Simulation summary

Formula, Space group, Theory, Mean atomic volume [Å^3/atom]
CuNi2Zr3, "P4/mmm, tetragonal", DFT-r2SCAN, 16.6